At the HSE06-D3(BJ)//r2SCAN+rVV10 with a ωB97M-V cluster correction level, the reaction Ge2H5* + H* → GeH2* + GeH4(g) (elimination from an adsorbed fragment; the group's GeH3 leaves with the other site's H, and its Ge atom bonds to that site) at two bonded surface atoms (Ge-Ge2H5 and Ge-H) on otherwise H-covered Si(110) (1.25 nm² cell) (remark: not checked against measurements) shows a reaction energy to the separated products of 1.90 eV, a reaction energy to the bound products, pre-desorption of 1.68 eV and a ΔE for desorption of the volatile product of 0.22 eV.
According to r2SCAN+rVV10//rev-vdW-DF2, the CH3N* → CH2N* + H* step on the (101) face of Al/Cu-terminated θ-CuAl2 (remark: not checked against measurements) has a ΔE of reaction with adsorbates at infinite separation of 0.41 eV.
According to optB88-vdW//rev-vdW-DF2, decomposition of adsorbed Ru(C2H4)Cl(CO)3 to adsorbed RuCl(CO)3 and adsorbed C2H4 on Al/Ru-terminated RuAl(110) (remark: this method puts whole depositions too far uphill; a ligand is bound by another atom than usual) has a ΔE of reaction with adsorbates at infinite separation of -0.20 eV.
According to r2SCAN+rVV10, the reaction Ga (adatom) + Si (top layer) → Ga (top layer) + Si (adatom) (an adatom's exchange into the top layer) on Si0.75Ge0.25 (001) 2x1, clean, fully strained to Si, in-plane strain −1.0% (2.36 nm² surface cell) (remark: not checked against measurements; a bare dimer is flat rather than buckled in some state; one random arrangement of the alloy) has a net energy change on reaction, ΔE of 0.56 eV.
At the r2SCAN+rVV10 level, the ligand transfer F* + BCl3 → Cl* + BFCl2, which hands Cl to a top Ga atom (originally bonded to 3 F and 2 O) on fluorinated β-Ga2O3(010), with 11.6 F per nm² (1.37 nm² cell) (remark: not checked against measurements; the ligand ends on another atom; the surface is metastable, as it has a lower form) shows an energy of the separated products relative to the most strongly bound state found of 0.94 eV.
At the optB88-vdW//rev-vdW-DF2 level, the surface reaction Al(CH2CHCH2)* ⟶ Al* + CH2CHCH2* over aluminum-terminated Ni2Al3 (10-11) (remark: this method puts whole depositions too far uphill) shows a ΔE of reaction with adsorbates at infinite separation of -0.70 eV.
At the r2SCAN+rVV10 level, the reaction Al-N + HCl → Al-Cl + H-N of one molecule with one Al-N bond in amorphous Al3O3N network (lowest among the bonds of this kind examined) (remark: this method missed its lab check on reaction energies; a learned potential made the glass; the search is unsure in glasses with a metal; includes a lasting rearrangement of the glass) shows a reaction energy ΔE referenced to the isolated molecule and the bare glass, negative if favorable of -0.12 eV.
According to RPBE//rev-vdW-DF2, the reaction Hf(MeCp)(NH)* → Hf(MeCp)* + NH* on Hf/N-terminated HfN(100) (remark: this method puts whole depositions too far uphill) has a ΔE of reaction with adsorbates at infinite separation of 1.47 eV.
According to HSE06-D3(BJ)//r2SCAN+rVV10 with a ωB97M-V cluster correction, the reaction Si2H5* + H* → SiH2* + SiH4(g) (elimination from an adsorbed fragment; the group's SiH3 leaves with the other site's H, and its Si atom bonds to that site) at the two atoms of one dimer (Ge-Si2H5 and Ge-H) on otherwise H-covered Ge(001)-2×1 (2.56 nm² cell) (remark: not checked against measurements) has a reaction energy to the separated products of 1.29 eV, a reaction energy ΔE before by-product desorption, products adsorbed of 0.96 eV and an energy cost of desorbing the gaseous product from the surface of 0.33 eV.
According to r2SCAN on r2SCAN+rVV10 geometries, the reaction Si-H + HBr → Si-Br + H2 of one molecule with one Si-H bond in a-SiC:H with 42 at.% H (modeled as Si40C44H60) (lowest among the bonds of this kind examined) (remark: the same calculation in r2SCAN+rVV10 missed its lab check on reaction energies; the glass is a bond-switching model) has an E(reacted glass) + E(gas-phase by-product) − E(pristine glass) − E(gas-phase reactant) of -0.81 eV.
At the rev-vdW-DF2 level, *MoOF4 → *MoOF3 + *F on Mo(110) predosed with oxygen to 10.7 atoms nm⁻² (surface cell area 1.12 nm²) (remark: this method puts whole depositions too far uphill; the layer rearranges into a higher form than its reference, and a lower one may exist; an adsorbed state may be short-lived; the layer has a lower arrangement that the search missed) shows a ΔE of reaction with adsorbates at infinite separation of -0.79 eV.
According to rev-vdW-DF2, the formation of ring-opened SiOCH(CH2N(CH3)2)(CH3)* from cyclo[CH(CH3)CH2N(CH3)2SiO]* on Ni(111) (remark: not checked against measurements) has a ΔE of reaction with adsorbates at infinite separation of 0.23 eV.
According to RPBE//r2SCAN+rVV10, the reaction O-H* + GaCl3 → O-GaCl2* + HCl (first ligand exchange) on hydroxylated (110) face of rutile SnO2 with 4.7 terminal OH and 4.7 bridging OH per nm² (1.29 nm² surface cell) (remark: not checked against measurements; sensitive to the slab's thickness) has a net reaction energy including product desorption, from separated reactants to separated products of 0.36 eV, an energy of the separated products relative to the separated reactants, at the best site found of 0.11 eV, a reaction energy to the adsorbed product state, referenced to the separated reactants, before desorption of 0.32 eV and an energy cost of desorbing the gaseous product from the surface of 0.04 eV.
According to optB88-vdW//rev-vdW-DF2, the reaction SiCl3OCH(CH2N(CH3)2)(CH3)* → dmap* + SiCl3* on Ni/Si-terminated NiSi(010) (axes b < a < c) (dmap: 1-dimethylamino-2-propoxide) (remark: not checked against measurements; the surface itself rearranges) has a ΔE of reaction with adsorbates at infinite separation of -0.91 eV.
According to HSE06-D3(BJ)//r2SCAN+rVV10, the etch step (*N)SiF3 + HF(g) + HF(g) → *NH + HF(g) + SiF4(g) (HF breaking the last Si-N back bond, with a second HF as the proton's relay; once the site has reacted with 2 HF) on a-Si3N4 (NH2 areal density = 4.3 nm⁻², NH areal density = 4.3 nm⁻²) (initial d(Si-F) = 1.57, 1.58, 1.59 Å and d(Si-N) = 1.68 Å at the reacting Si, 1.68 Å bond broken, cell area 1.16 nm²) (remark: not checked against measurements; one patch of a glass that a learned potential made; one site of one small amorphous model; the reference surface relaxed to a lower form; the surface is metastable, as it has a lower form) has a ΔEr for the most favorable site identified (isolated reactants → isolated products) of -0.67 eV.
At the rev-vdW-DF2 level, *HCOOH → *COOH + *H on Ru(0001) predosed with chlorine to 5.9 atoms nm⁻² (surface cell area 1.02 nm²) (remark: not checked against measurements) shows a ΔE of reaction with adsorbates at infinite separation of -0.24 eV.